Simulation summary

Task: estimate the r²SCAN result for Cu2S [P43212].
Answer: percent change of axes for 1 percent of volume (a) 0.25 and percent change of axes for 1 percent of volume (c) 0.50

Q: What does r2SCAN+U give for triclinic NiV2Te2O10 [#2]?
A: The percent change of axes for 1 percent of volume (a) is 0.34, the percent change of axes for 1 percent of volume (b) is 0.21 and the percent change of axes for 1 percent of volume (c) is 0.40.